Calculated properties

[MACE-MPA-0+D3(BJ) (machine-learned potential)] BiSbTe3 [R3m]: V/N = 32.7 A^3/atom
[PBE+D3(BJ)] W4SSe7 [P3m1], neutral sulfur-on-selenium antisite (SSe) (site 6 of 7), 36-atom supercell, referenced to the pure elements: formation energy E_f = -0.59 eV
[PBEsol] Al, (0001) film, approximately 7 Å thick, with Co on the outermost Al sites: spin polarization around the Fermi energy = -64.84 %
[PBEsol] Sc3InO6 [Pc]: conduction-band effective mass = 0.57 mₑ
[RPBE] HfSnGeSiO8 [P-1]: hole effective mass (harmonic mean over directions) = 1.668 mₑ, alloy formation enthalpy from the C2/m parent compounds Sn2GeSiO8 and Hf2GeSiO8 = 9.013 meV atom⁻¹
[PBE] ZrPtSi2 [Pmn21]: E_form = -0.71 eV per atom
[HSE06@PBE] zinc-blende SnC [F-43m], (110) surface, 9.0 Å film, hydrogen-capped: ionization potential = 4.97 eV
[PBE] GeSi9 [Cm], neutral silicon vacancy defect (VSi) (site 1 of 9), in the germanium-rich limit, using a cell of 30 atoms (remark: doubtful): formation energy E_f = 2.54 eV
[PBE+D3(BJ)] NaBiCl4 [C2/m]: E_form = -1.38 eV per atom
[r2SCAN] TaWC [P3m1], B substituting for C, 1 in 9: unit-cell edge length a = 3.089 Å, c-axis lattice parameter = 4.772 Å, average distance from the impurity site to the 6 nearest atoms = 2.181 Å, lattice volume change on a per-atom basis = 0.447 %
[PBEsol] TaNbP2 [Pc]: V/N = 15.5 A^3/atom
[PBE] Ir3Co8Ni3 [P3m1], Fe substituting for Co (site 2 of 8), 4.17% Fe: near-Fermi-level density of states (DOS, window half-width ≈ 0.4 eV) = 1.202 states/eV per atom, spin polarization around the Fermi energy = -37.85 %, net spin magnetic moment per cell = 51.27 Bohr magnetons, largest atomic spin magnetic moment = 2.637 Bohr magnetons
[HSE06] HgSnCO [R3m], neutral carbon vacancy defect (VC), simulation box of 64 atoms: calculated width of the largest electronic gap close to E_F = 0.560 eV, calculated highest occupied to lowest unoccupied eigenvalue gap = 0.183 eV
[PBEsol] β-WP2, (010) face, 5.6 Å thick film: specific surface energy = 1.66 J/m^2
[r2SCAN] Ti6InSn [P-6m2]: near-Fermi-level density of states (DOS, window half-width ≈ 0.4 eV) = 1.013 states/eV per atom
[PBE] zinc-blende SiGe [F-43m]: V/N = 22.5 A^3/atom